Calculated properties

Formula, Space group, Method, Atomic volume [Å³ per atom]
SrPO3F, "P21/c, monoclinic", r²SCAN, 14